First-principles data

## bare RuAl(110) following sulfur adsorption, 12.0 × 10¹⁴ cm⁻² S added, cell area 1.00 nm²
r2SCAN+rVV10 results
remark: a rebuilt layer, which a real surface needn't reach; r2SCAN+rVV10's magnetism here may be an artefact
pre-modification mean Bader charge of surface Al that becomes bonded to 1 added S: 1.72 e
mean net atomic charge (Bader) after modification, surface Al with 1 added S neighbors: 2.16 e
average backbond length to Ru before the modification for surface Al bound to 1 of the added S (intact backbonds only): 2.574 Å
mean Al–Ru back-bond length after modification, intact back bonds of surface Al bonded to 1 added S: 2.581 Å

## gaseous TiClI, name: chloroiodotitanium
ωB97M-V//ωB97X-D3(BJ) results
remark: the singlet is spin-contaminated, so the true gap is probably about twice this
S–T gap E_singlet − E_triplet (without ZPVE): 0.36 eV

## gaseous Si(vinyl)F, name: fluoro(vinyl)silicon
ωB97X-D3(BJ) results
Hirshfeld charge q(Si): 0.30 e
Hirshfeld charge on the vinyl group: -0.09 e
Hirshfeld charge q(F): -0.21 e

## pair of neutral As and I atoms in vacuum, lowest electronic state found, relative to the separated-atom limit
scalar-relativistic LDA results
remark: not checked against measurements
energy relative to the separated atoms at R = 0.3 Å: 10315.3 eV
energy relative to the separated atoms at R = 0.35 Å: 6994.7 eV
energy relative to the separated atoms at R = 0.4 Å: 4909.0 eV
energy relative to the separated atoms at R = 0.45 Å: 3453.1 eV
energy relative to the separated atoms at R = 0.5 Å: 2498.7 eV
energy relative to the separated atoms at R = 0.6 Å: 1413.8 eV

## an As dangling bond (backed by one As, one Ga and one In) with added F near the interface of Al2O3 on As-terminated In0.5Ga0.5As(001), 0.9 Å into the In0.5Ga0.5As from interface 1, the upper As-terminated (001) face of In0.5Ga0.5As against Al2O3
HISS results
remark: one site in one model; a lower structure may be missing; the passivant doesn't stay bonded at the defect; the defect moves or rebonds away from this site; the same calculation in HSE06 missed its lab check
-1/-2 trap level above the In0.5Ga0.5As valence band edge: 0.52 eV

## amorphous SiO2 with 4.1 OH/nm², reaction C2F3O2* + H* → CF3COOH at a full inhibitor layer of CF3COOH (bound by CF3COOH + OH* → C2O2F3* + H2O; 3.4 per nm²), supercell area of 1.45 nm²
transition-state theory on r2SCAN+rVV10 results
remark: this method missed its lab check on layers' densities and losses; a lower path may exist; one patch of a glass that a learned potential made; the products lie above the transition state; the slab has a lower form
Arrhenius activation energy Ea,f of the forward step, T = 250 °C: 0.55 eV
forward log10 A (A in s⁻¹, 250 °C): 12.2
log10 of the forward rate coefficient in s⁻¹ at 250 °C: 6.9

## m-hafnia, substitutional arsenic on the oxygen site (As_{O}), Wyckoff position 4e, coordinated by 3 Hf and 1 O at 2.19 Å on average, chemical potentials chosen to minimize the formation energy, μ_As = -0.22 eV and μ_O = -4.67 eV referenced to the elements
r2SCAN with HSE06 band edges results
remark: an unsure finite-size correction; not checked against measurements
defect formation energy ΔHD,q (q = +5, EF = EV): -7.42 eV
defect formation energy ΔHD,q (q = +4, EF = EV): -5.41 eV

## the gas-phase dissociative ionization e⁻ + SnHEt2 → SnHEt⁺ + C2H5 + 2 e⁻
B2GP-PLYP-D3(BJ)//ωB97X-D3(BJ) results
remark: not checked against measurements
thermochemical threshold Eth(0 K): 9.33 eV

## the gas-phase reaction SiH2Br2 + HF → SiH2FBr + HBr
CCSD(T)//PBE0-D3(BJ) results
remark: not checked against measurements; the barrier from the reactants' complex may be much higher
one-step barrier height in enthalpy at 298 K with respect to the free reactants: 107.0 kJ mol⁻¹

## reaction Al(C2H5)3* → Al(C2H5)2* + C2H5* on Al/Ni-terminated NiAl(110) precovered with 6.4 CO per nm², A = 0.94 nm²
RPBE//rev-vdW-DF2 results
remark: the saddle has no imaginary mode on a rigid slab
apparent activation barrier, referenced to the gas-phase reactant: 1.89 eV

## BI3/Mo(111)
detailed balance with unit sticking on optB88-vdW//rev-vdW-DF2 results
remark: the same calculation in rev-vdW-DF2 missed its lab check on binding energies
log10 of the desorption rate constant in s⁻¹ at 200 °C: -10.0
log10 of the desorption rate constant in s⁻¹ at 300 °C: -5.6
log10 of the desorption rate constant in s⁻¹ at 400 °C: -2.5

## monoclinic IGZO in P2/m, missing indium atom (v_{In}), Ga and Zn ordered in rows, charge -2, spin 1/2, on the In site with 6 O at a mean 2.19 Å, about Cs symmetry, nucleus: Ga with 5 O at 1.87 to 2.19 Å, 3.7 Å from the atom with the most spin, mean of 2 alike
hybrid DFT (HSE06) results
remark: the isotropic part lacks core polarization
smallest-magnitude principal value of the ⁶⁹Ga hyperfine tensor: -2.09 MHz
⁶⁹Ga principal hyperfine coupling constant (second largest in magnitude): -3.16 MHz
largest-magnitude principal value of the ⁶⁹Ga hyperfine tensor: -3.26 MHz

## InN(0001) 2×2 (N adatoms, H-covered), reaction H(g) + H* → H2(g) (abstraction by a radical) at a surface N adatom, surface supercell of 1.30 nm²
r2SCAN+rVV10 results
net Bader charge of the reacting N atom at the saddle point: -1.13 e

## gaseous cyclo[C(CH3)(SiI3)CHCHCHCH], 10 Pa in 100 Pa of N2
unimolecular rate theory on ωB97M-V//PBE0-D3(BJ) results
remark: this method missed its lab check on main-group rates; faster routes may be missing
decadic logarithm of the maximum total rate coefficient for single-step unimolecular decomposition in s⁻¹ at 100 °C: -16.8
decadic logarithm of the maximum total rate coefficient for single-step unimolecular decomposition in s⁻¹ at 200 °C: -8.8
decadic logarithm of the maximum total rate coefficient for single-step unimolecular decomposition in s⁻¹ at 300 °C: -3.7
decadic logarithm of the maximum total rate coefficient for single-step unimolecular decomposition in s⁻¹ at 400 °C: -0.1
minimum possible temperature for the overall single-step unimolecular decomposition rate to reach 0.01 s⁻¹: 340 °C

## RuO4 on an unpassivated rutile SnO2(110) surface, molecular adsorbate, areal density 0.78 nm⁻²
r2SCAN+rVV10 results
shortest bond from adsorbate O to surface Sn: 2.29 Å
largest change in Ru–O bond distance upon adsorption: 0.044 Å

## surface reaction Mo(N(CH3)2)(ads) → Mo(ads) + N(CH3)2(ads) on Mo5Si3(110) (Si termination)
RPBE//rev-vdW-DF2 results
remark: this method puts whole depositions too far uphill
surface reaction energy ΔE, each adsorbate in its own cell: 0.80 eV

## the reaction Ir(MeCp)(cod)(g) + 9/4 CH3OH(g) → Ir(s) + 7 C2H4(g) + 9/4 CO(g), cod: 1,5-cyclooctadiene
optB88-vdW//rev-vdW-DF2 results
remark: this method missed its lab check, putting depositions too far uphill
ZPE-uncorrected reaction energy (electronic energies only): 4.76 eV
free energy of reaction, ΔGr, at 200 °C and a partial pressure of 1 bar for each gas: -0.77 eV
free energy of reaction, ΔGr, at 300 °C and a partial pressure of 1 bar for each gas: -1.80 eV
free energy of reaction, ΔGr, at 400 °C and a partial pressure of 1 bar for each gas: -2.81 eV

## the reaction Al(CH3CH(CH2)CH3)2* + TaI5* → Al(CH3CH(CH2)CH3)2I* + TaI4* on Al-terminated Al3Ta(110)
harmonic transition-state theory on r2SCAN+rVV10//rev-vdW-DF2 results
remark: the same calculation in rev-vdW-DF2 missed its lab check on barriers; close to its periodic image, so may depend on the cell's size; a lower minimum lies just before the saddle
log10 of the forward rate constant in s⁻¹ at 200 °C, per site at unit coverages: 13.0
log10 of the forward rate constant in s⁻¹ at 300 °C, per site at unit coverages: 13.1
log10 of the forward rate constant in s⁻¹ at 400 °C, per site at unit coverages: 12.9

## gaseous WO(OH)2, name: dihydroxooxotungsten
binary-encounter-Bethe (BEB) theory on Hartree-Fock orbitals with an ωB97M-V threshold results
remark: not checked against measurements; Hartree-Fock's electronic state may differ from DFT's
electron-impact total ionization cross section (TICS) at 10 eV: 0.383 Å²
electron-impact total ionization cross section (TICS) at 12 eV: 0.775 Å²
electron-impact total ionization cross section (TICS) at 15 eV: 1.37 Å²
electron-impact total ionization cross section (TICS) at 20 eV: 3.13 Å²
electron-impact total ionization cross section (TICS) at 30 eV: 5.90 Å²
electron-impact total ionization cross section (TICS) at 50 eV: 8.35 Å²

## Mo-site In in free-standing 2H-MoTe2 single layer
r2SCAN+rVV10 results
charge state with the lowest formation energy at midgap EF: 0.00 e

## Zr(cyclo[CCHCHCHCH])(N(CH3)2)3 adsorbed on Si-terminated ZrSi2(021) (axes c < a < b)
RPBE//rev-vdW-DF2 results
remark: the same calculation in rev-vdW-DF2 missed its lab check; some starts fell apart, so it may be short-lived
formation energy w.r.t. Zr(s) + CH4(g) + NH3(g) + H2(g): 11.93 eV

## gas-phase reaction Si(CH3)3(OC(CH3)(CHC(CH3)(O))) → Si(CH3)3(OC(CH2)(CHC(CH3)(O))) + H
PBE0-D3(BJ) results
remark: not checked against measurements
molar enthalpy of reaction at 298 K: 359.1 kJ mol⁻¹
ΔrS(298 K, 1 bar): 116 J/(mol K)

## vacancy of Se in free-standing monolayer WSe2 (2H) under 2% biaxial compression
hybrid DFT (HSE06) results
remark: such sites, shapes and spins missed their lab check
M_tot (spin only, q = 0): 0.0 μB
M_tot (spin only, q = -1): 1 μB

## free-standing ZrO2 slab (parent phase: polar orthorhombic Pca21, orientation: (010), cation layers: 6), polar axis ∥ c, double-sided H2O adsorption at 2 per 27 Å² per face
r2SCAN+rVV10 results
remark: this method missed its lab check
surface energy per unit area (mean of both faces, relative to the crystal and free H2O at 0 K): -0.12 J m⁻²
E_ads per H2O on the clean slab (negative if exothermic): -1.856 eV